Calculated properties

Formula  Symmetry  Theory  Magnetization M [μ_B/atom]
Fe5Co6Si  Immm  r²SCAN  2.1
Ge2Te3  R-3m  vdW-DF-cx  0.0
Ta6Sr4O19  I23  r²SCAN+rVV10  0.0
monoclinic YLiO2  -  r²SCAN  0.0
In5Se5Cl  P2_1/m  r²SCAN+rVV10  0.0
HgSbAs  R3m  rev-vdW-DF2  0.0
tetragonal lithium metaborate  -  r²SCAN  0.0
GaHg2CuSe4  I-42m  r²SCAN+rVV10  0.0
Ge3Te4  R-3m  optB86b-vdW  0.0
Ru2ScP2  I4/mmm  r²SCAN  0.0
Co2Y2O7  Fd-3m  r²SCAN  0.0
MnNi7  Fm-3m  r²SCAN  1.1